Simulation summary

1. Pd₄AuSn [C2/m, no. 12], (100) face, 12.5 Å thin film: LDA workfunction 4.8 eV
2. RhSn [P6₃/mmc, no. 194]: r²SCAN calculated E_gap 0.0 eV
3. BaPd₄B [Pnma, no. 62], neutral B-site vacancy, supercell of 24 atoms: r2SCAN+rVV10 density of states N(E) averaged over approximately EF ± 0.4 eV 0.311 states/eV per atom
4. ZrTi₂Nb₂N₅ [I4mm, no. 107]: HSE06 density of states N(E) averaged over approximately EF ± 0.4 eV 0.320 states/eV per atom
5. Y₅PdIn₄ [P4/mmm, no. 123], (110) face, 7.4 Å thin film: PET-OMAD-S (machine-learned potential) surface energy σ 0.9 J/m^2
6. Ti2GaN [P63/mmc], Sb substituting for Ti, 1 in 16: HSE06 substitution energy E_sub 5.2 eV
7. RbCuTe₃ [C2/c, no. 15], Cd replacing Cu, on 1 of 6 sublattice sites: PBEsol substitution energy E_sub -0.3 eV
8. RbBS3 [P21/c], (001) surface, 8.4 Å film: PBEsol electron affinity 2.6 eV
9. NiBi₂F₈ [C2/m, no. 12], 2D sheet, 2L: HSE06 (remark: not the ground state) magnetization M 0.2 μB/atom
10. SrCa₃Zn₄O₈ [Pm, no. 6]: MACE-MPA-0 (machine-learned potential) ΔHf -2.3 eV/atom
11. CaZnSi [P63/mmc], neutral Zn-on-Ca antisite, 24-atom cell: HSEsol (remark: doubtful: the average over energy may be far from the value at the Fermi level itself, and can even change the other way) density of states N(E) averaged over approximately EF ± 0.4 eV 0.135 states/eV per atom
12. ScCoTiSi2 [C2/m], (010) surface, 7.7 Å film: r²SCAN workfunction 4.3 eV